Simulation summary

We ran HSE06 on r2SCAN+rVV10 geometries on Ga/Lu co-substituted AlN in the layered hexagonal phase, kept flat, with cation-site fractions of 8.33% and 8.33%, respectively (0 GPa, Al₄₀Ga₄Lu₄N₄₈ quasirandom supercell, single configuration) (remark: this method missed its lab check) and found that its computed energy band gap (counting any defect levels) is 4.04 eV.

We ran r2SCAN+rVV10 on perovskite (CaTiO₃)_8 containing 4 Ca-site Na and 4 Ti-site Nb (one special quasirandom structure, stress-free, space group P1) (remark: not checked against measurements) and found that its computed energy band gap is 2.70 eV.

We ran rev-vdW-DF2 with spin-orbit coupling on a bilayer of GaSe-type Ga2SeTe (Se-Ga-Ga-Te from the bottom) in AbbA CaaC stacking (sites labeled bottom to top, uppercase for anions and lowercase for cations) (remark: not checked against measurements) and found that its computed energy band gap is 0.53 eV.

We ran DFT (r2SCAN) on Zn-doped layered hexagonal BeO (50% of cation sites, layers held flat) (0 GPa, Be₂₄Zn₂₄O₄₈ quasirandom supercell, single configuration) (remark: the same calculation in HSE06 missed its lab check) and found that its computed energy band gap (counting any defect levels) is 2.77 eV.

When rutile TiO₂ codoped with 1 Er_Ti and 1 Ta_Ti per 16 f.u. (stress-free Cm structure, most stable atomic arrangement found) is calculated with DD-PBE0 on r2SCAN+rVV10 geometries (remark: not checked against measurements; the rutile cell can't hold a distortion that may lower it; 4f levels left out), the computed energy band gap is 3.07 eV.

We ran HSE06 on r2SCAN+rVV10 geometries on Mg/Hf co-substituted GaN in the layered hexagonal phase, kept flat, with cation-site fractions of 16.7% and 16.7%, respectively (lattice-matched in plane to wurtzite (0001), biaxially strained by 0%, one SQS supercell (Ga₃₂Mg₈Hf₈N₄₈)) (remark: this method missed its lab check) and found that its computed energy band gap (counting any defect levels) is 2.72 eV.

When wurtzite BeO with Mg on 8.33% of the cation sites (stress-free, one quasi-random Be44Mg4O48 cell, uniform polarization reversal through the layered hexagonal structure) is calculated with HSE06 on r2SCAN+rVV10 geometries, the computed energy band gap (at the transition state) is 7.44 eV.

When cubic zinc-blende AlN with 8.33% of the cations substituted by Li and 16.7% by Si (0 GPa, Al₃₆Si₈Li₄N₄₈ quasirandom supercell, single configuration) is calculated with HSE06 on r2SCAN+rVV10 geometries (remark: this method missed its lab check), the computed energy band gap (counting any defect levels) is 1.97 eV.

We ran HSE06 on r2SCAN+rVV10 geometries on rutile TiO₂ codoped with 1 In_Ti and 1 P_Ti per 16 f.u. (stress-free Cm structure, most stable atomic arrangement found) (remark: not checked against measurements) and found that its computed energy band gap is 3.37 eV.

When wurtzite AlN with Mg on 25% of the cation sites and Hf on 25% of the cation sites, with the dopants filling adjacent basal planes in turn (stress-free, Al24Mg12Hf12N48 cell) is calculated with DFT (LDA) (remark: the same calculation in HSE06 missed its lab check), the computed energy band gap (counting any defect levels) is 1.93 eV.

We ran HSE06 on r2SCAN+rVV10 geometries on polar orthorhombic (Pca21) HfO2 with Se on 1.56% of the anion sites (stress-free, Hf32O63Se cell, lowest unconstrained path found for polarization reversal in 32 formula units) and found that its computed energy band gap (at the transition state) is 4.55 eV.

We ran HSE06 on r2SCAN+rVV10 geometries on polar orthorhombic (Pca21) HfO₂ with La on 6.25% of the cation sites and Nb on 6.25% of the cation sites ((001) thin film, in-plane biaxial strain +2%, one Hf₂₈La₂Nb₂O₆₄ quasirandom supercell, homogeneous ferroelectric switching along the polar/spacer layer-exchange path) and found that its computed energy band gap (at the transition state) is 4.72 eV.

When polar orthorhombic (Pca21) Hf0.5Zr0.5O2 with Y on 9.38% of the cation sites and V on 9.38% of the cation sites (stress-free, one quasi-random Hf13Zr13Y3V3O64 cell) is calculated with hybrid DFT (HSE06) (remark: not checked against measurements; the polar phase is strongly distorted), the computed energy band gap (counting any defect levels) is 3.78 eV.

When layered perovskite Sr₄Ti₃O₁₀ (Ruddlesden-Popper type) with Hf occupying 2 of the Ti sites in every 2 formula units (space group P21/c, lowest-energy configuration sampled, fully relaxed at zero pressure) is calculated with DD-PBE0 on r2SCAN+rVV10 geometries (remark: not checked against measurements; the Ruddlesden-Popper cell can't hold tilts that may lower it; its symmetry isn't settled), the computed energy band gap is 3.68 eV.

When cubic zinc-blende GaN with 25% of the cations substituted by Be and 25% by Sn (0 GPa, Ga₂₄Be₁₂Sn₁₂N₄₈ quasirandom supercell, single configuration) is calculated with r2SCAN+rVV10 (remark: the same calculation in HSE06 missed its lab check), the computed energy band gap (counting any defect levels) is 1.47 eV.

We ran DFT (r2SCAN) on Pca2₁ Hf₀.₇₅Zr₀.₂₅O₂ with 12.5% Sc on cation sites, compensated by vacancies on 3.12% of O sites (0 GPa, Hf₂₁Zr₇Sc₄O₆₂ quasirandom supercell, single configuration) (remark: not checked against measurements) and found that its computed energy band gap (counting any defect levels) is 4.29 eV.